First-principles data

| formula | space group | case | functional | result |
|---|---|---|---|---|
| Ti3Ir2Pt | #123 | +2.4% biaxial strain in the (001) plane, other dimensions held | HISS+SOC | average DOS within approximately ±0.2 eV of the Fermi level 0.545 states/eV per atom; elastic strain energy 29.52 meV/atom; ⟨σ∥⟩ (tension positive) 12.60 GPa |
| SrMgAu2Si2 | #164 | - | r2SCAN+SOC | average DOS within approximately ±0.2 eV of the Fermi level 0.339 states/eV per atom |
| IrB | #63 | - | DFT-PBEsol | average DOS within approximately ±0.2 eV of the Fermi level 0.196 states/eV per atom; mean Fermi velocity ⟨vF⟩ 5.920 10⁵ m/s; direction-averaged Drude plasma frequency 4.389 eV; direction-averaged ρλ 16.55 10⁻¹⁶ Ω m² |
| CaPtBN | #129 | - | DFT-PBEsol | average DOS within approximately ±0.2 eV of the Fermi level 0.147 states/eV per atom; G_VRH 73.58 GPa; Young's modulus E in the Hill approximation 190.1 GPa; single-crystal elastic constant C11 219.3 GPa; single-crystal elastic constant C12 124.4 GPa; single-crystal elastic constant C13 102.5 GPa |
| Sr2RuGa | R3m | - | WC+SOC | average DOS within approximately ±0.2 eV of the Fermi level 0.820 states/eV per atom; mean Fermi velocity ⟨vF⟩ 3.588 10⁵ m/s |
| VSiC2 | #31 | - | DFT (LDA) | average DOS within approximately ±0.2 eV of the Fermi level 0.696 states/eV per atom |
| Hf2Bi | #139 | - | DFT-HSE06 | average DOS within approximately ±0.2 eV of the Fermi level 0.645 states/eV per atom |
| Pb3Ge2Si | #156 | on the lattice of Sn3Ge2Si | DFT (LDA) | average DOS within approximately ±0.2 eV of the Fermi level 0.059 states/eV per atom |